Simulation summary

Crystal; Symmetry; Theory; Result
BaEr2O4; Pnma; DFT (r2SCAN); "shear modulus of elasticity 68.5 GPa; Young's modulus of elasticity 175 GPa; Poisson's ratio ν 0.28; crystallographic density Dx 8.40 g/cm³; bulk modulus B 132 GPa; A^U 0.11"
IrZn2; P4/mmm; DFT (r2SCAN); "Bader volume averaged over Ir sites 21.1 Å³; Bader volume averaged over Zn sites 14.5 Å³"
Au2VZr5; P-4m2; DFT (r2SCAN); bulk elastic modulus 126 GPa
Rb2CaSn2Se4; C2/m; r2SCAN+rVV10 shifted to the HSE06 gap; "n (λ = 589 nm, E at 28° to c) 2.52; n (λ = 589 nm, E at 56° to a) 2.63; b-axis refractive index at 589 nm 5.44"
CuSe; Cmcm; DFT (r2SCAN); "Bader volume averaged over Cu sites 14.6 Å³; Bader volume averaged over Se sites 24.7 Å³"
BiF8Hg2K; Pmmm; r2SCAN with spin–orbit coupling; "valence-band spin splitting 0.00 meV; spin-splitting parameter α of the valence band 0.00 eV Å; conduction-band spin splitting 0.00 meV; CB spin-splitting coefficient α 0.00 eV Å"
CuIr3La2Si4; P-4m2; DFT (r2SCAN); "unsigned quadrupole coupling constant (QCC) of Cu 15.2 MHz; Cu NQR frequency ν_NQR (highest line) 7.59 MHz"
Ge2LaPt2; P4/nmm; DFT (r2SCAN); "CIELAB lightness L* 72; CIELAB a* 8; b* 2; C*ab 8"